{"compound": "ZnInGaO4", "space_group": "R3m", "system": "Na on In's site, ordered model, neutral, 1e20 defects/cm³", "method": "r²SCAN + T-matrix and Boltzmann transport", "remark": "this method missed its lab check; the real, disordered material conducts heat much less well", "mean phonon-defect scattering rate from the mass change alone (0.5 THz) [ns⁻¹]": 0.0099, "mean phonon-defect scattering rate from the mass change alone (1 THz) [ns⁻¹]": 0.15, "mean phonon-defect scattering rate from the mass change alone (1.5 THz) [ns⁻¹]": 0.72, "mean phonon-defect scattering rate from the mass change alone (2 THz) [ns⁻¹]": 1.4, "mean phonon-defect scattering rate from the mass change alone (3 THz) [ns⁻¹]": 12, "mean phonon-defect scattering rate from the mass change alone (4 THz) [ns⁻¹]": 26}
{"compound": "wurtzite ZnO", "space_group": "P63mc", "system": "V on Zn's site, charge +1, 2 unpaired electrons, no free-carrier scattering, 1e20 defects/cm³", "method": "HSE06 (partly with r²SCAN force constants) + T-matrix and Boltzmann transport", "remark": "the same calculation in r2SCAN missed its lab check on dopants that give free carriers; leaves out scattering by the defect's spin or reorientation; the longest shear waves are probably too slow", "mean phonon-defect scattering rate from the mass change alone (0.5 THz) [ns⁻¹]": 0.00053, "mean phonon-defect scattering rate from the mass change alone (1 THz) [ns⁻¹]": 0.0079}